DFT results

Formula, Theory, Remark, Barrier height from the adsorbed reactant to the transition state [eV]
dissociation of adsorbed CCHCHCHC into adsorbed CCHCCHC and H on Ru(0001), r2SCAN+rVV10//rev-vdW-DF2, the same calculation in rev-vdW-DF2 missed its lab check, 1.18